DFT results

DD-RSH-CAM with spin-orbit coupling gives RbCdP [P-6m2] a calculated DD-RSH-CAM minimum direct gap minus fundamental gap of 0.10 eV. DD-RSH-CAM with spin-orbit coupling gives AcTaO₄ [I4₁/a] a calculated DD-RSH-CAM minimum direct gap minus fundamental gap of 0.03 eV. DD-RSH-CAM with spin-orbit coupling predicts that tetragonal silver tetraiodomercurate has a calculated DD-RSH-CAM minimum direct gap minus fundamental gap of 0.00 eV. DD-RSH-CAM with spin-orbit coupling predicts that BaSrAsI [R3m] has a calculated DD-RSH-CAM minimum direct gap minus fundamental gap of 0.11 eV. DD-RSH-CAM with spin-orbit coupling predicts that GaAlGe2Te2 [R3m] has a calculated DD-RSH-CAM minimum direct gap minus fundamental gap of 0.00 eV. DD-RSH-CAM with spin-orbit coupling predicts that CsAcSiS₄ [P2₁2₁2₁] has a calculated DD-RSH-CAM minimum direct gap minus fundamental gap of 0.01 eV. DD-RSH-CAM with spin-orbit coupling predicts that Rb₃SbBrCl₅ [P1] has a calculated DD-RSH-CAM minimum direct gap minus fundamental gap of 0.05 eV. DD-RSH-CAM with spin-orbit coupling predicts that HgPdS₂ [C2/m] has a calculated DD-RSH-CAM minimum direct gap minus fundamental gap of 0.52 eV. DD-RSH-CAM with spin-orbit coupling predicts that chalcopyrite ZnSnP2 [I-42d] has a calculated DD-RSH-CAM minimum direct gap minus fundamental gap of 0.00 eV. DD-RSH-CAM gives calcium azide [I422] a calculated DD-RSH-CAM minimum direct gap minus fundamental gap of 0.00 eV. DD-RSH-CAM with spin-orbit coupling gives CsK₂Ag₃P₂ [R-3m] a calculated DD-RSH-CAM minimum direct gap minus fundamental gap of 0.00 eV. DD-RSH-CAM with spin-orbit coupling predicts that cubic potassium hexabromotellurate has a calculated DD-RSH-CAM minimum direct gap minus fundamental gap of 0.37 eV.